Computed values

r2SCAN+D3(BJ) run on VTiTaO6 (P42nm), neutral V-on-Ti antisite, 36-atom cell, from the pure elements finished: formation enthalpy = 2.23 eV
DFT (LDA) run on Ge9Si7 (Cm, no. 8), neutral Ge vacancy defect (v_Ge) (site 3 of 9), in the silicon-rich limit, using a cell of 48 atoms (remark: doubtful: it includes the strain energy of another functional's geometry) finished: formation enthalpy = 3.12 eV
PET-OMat-S (machine-learned potential) run on SrNi2Sb2 (P4/nmm, no. 129), neutral Ni vacancy defect (v_Ni) (4-fold site), 30-atom supercell, elemental reference states finished: formation enthalpy = 0.26 eV
PET-MAD-S 1.6 (machine-learned potential) run on Au13Cu3 (Amm2), neutral Au vacancy (site 5 of 7), 32-atom cell, Au-rich finished: formation enthalpy = 0.73 eV
MS1 run on Fe2Te3Se (Pm, no. 6), neutral Se vacancy defect (v_Se), 24-atom supercell, elemental reference states (remark: doubtful: it includes the strain energy of another functional's geometry) finished: formation enthalpy = 3.17 eV
vdW-DF3-opt1 run on Hf2TiTaN (P4/mmm, no. 123), neutral Ti antisite on the Ta site (Ti_Ta), 30-atom supercell, elemental reference states (remark: doubtful: it includes the strain energy of another functional's geometry) finished: formation enthalpy = -0.11 eV
MS-PBEl run on HfVCo4 (F-43m, no. 216), neutral Hf vacancy defect (Va_Hf), 24-atom supercell, elemental reference states (remark: doubtful: it includes the strain energy of another functional's geometry) finished: formation enthalpy = 3.83 eV
DFT (r2SCAN) run on Ti4RhCo (P4/mmm, no. 123), neutral Rh vacancy defect (v_Rh), 24-atom supercell, elemental reference states (remark: doubtful) finished: formation enthalpy = 2.96 eV
r2SCAN+SOC run on Sc5Rh2Au (Fmmm, no. 69), neutral Au vacancy defect (v_Au), 32-atom supercell, elemental reference states (remark: doubtful: it includes the strain energy of another functional's geometry) finished: formation enthalpy = 3.07 eV
DFT (PBEsol) run on Ru3Pt4NiAl4 (Cm), neutral Pt-on-Al antisite (next to 4 Pt and 3 Ru), 36-atom cell, from the pure elements finished: formation enthalpy = 1.52 eV
r2SCAN+D3(BJ)-ATM run on TaRhCuGa (F-43m), neutral Ta-on-Ga antisite, 32-atom cell, from the pure elements finished: formation enthalpy = 2.15 eV
DFT (r2SCAN) run on Ta2Mo (I4/mmm, no. 139), neutral Mo vacancy defect (v_Mo), in the tantalum-rich limit, using a cell of 27 atoms finished: formation enthalpy = 2.57 eV
MS-PBEl run on Ba3SrMg8 (R3m, no. 160), neutral Sr vacancy defect (v_Sr), 48-atom supercell, elemental reference states (remark: doubtful: it includes the strain energy of another functional's geometry) finished: formation enthalpy = 1.47 eV
PET-OMAD-S (machine-learned potential) run on TaW2Mo (Imm2), neutral Ta vacancy, 36-atom cell, from the pure elements finished: formation enthalpy = 4.25 eV
PET-MAD-S 1.6 (machine-learned potential) run on Zn8S5Te3 (Cm, no. 8), neutral S vacancy defect (v_S) (site 4 of 5), 32-atom supercell, elemental reference states finished: formation enthalpy = 3.93 eV
DFT (PBEsol) run on PtAgCu3 (I4mm, no. 107), neutral Pt vacancy defect (v_Pt), 45-atom supercell, elemental reference states finished: formation enthalpy = 1.58 eV
DFT (LDA) run on Cd4Zn3Te7 (Imm2, no. 44), neutral Zn vacancy defect (v_Zn) (site 3 of 3), 28-atom supercell, elemental reference states (remark: doubtful: it includes the strain energy of another functional's geometry) finished: formation enthalpy = 2.29 eV
hybrid DFT (HSE06) run on InB4PSb4 (I-4, no. 82), neutral In self-interstitial (In_i), 30-atom supercell, elemental reference states (remark: doubtful: it includes the strain energy of another functional's geometry) finished: formation enthalpy = 4.76 eV
DFT (LDA) run on Ru2BiO6 (P-31m, no. 162), neutral Ru vacancy defect (v_Ru), 27-atom supercell, elemental reference states (remark: doubtful: it includes the strain energy of another functional's geometry) finished: formation enthalpy = 3.84 eV
hybrid DFT (HSE06) run on CaAg4Al8Si (P4mm, no. 99), neutral Si antisite on the Ag site (Si_Ag) (site 2 of 4), 28-atom supercell, elemental reference states (remark: doubtful: it includes the strain energy of another functional's geometry) finished: formation enthalpy = 0.15 eV
hybrid DFT (HSE06) run on Hf4RhAu (P4/mmm, no. 123), neutral Hf antisite on the Rh site (Hf_Rh), 24-atom supercell, elemental reference states (remark: doubtful: it includes the strain energy of another functional's geometry) finished: formation enthalpy = 4.57 eV
DFT (PBEsol) run on Sc3PdO (Cmcm), neutral Sc vacancy (14-fold site), 30-atom cell, from the pure elements finished: formation enthalpy = 2.54 eV
hybrid DFT (HSE06) run on cubic quadruple perovskite Mn7CdO12, neutral Mn vacancy defect (v_Mn) (4-fold site), 40-atom supercell, elemental reference states (remark: doubtful: it includes the strain energy of another functional's geometry) finished: formation enthalpy = 5.61 eV
DFT (r2SCAN) run on Y8PtSe3S4 (R-3m, no. 166), neutral S antisite on the Se site (S_Se), 32-atom supercell, elemental reference states finished: formation enthalpy = -0.47 eV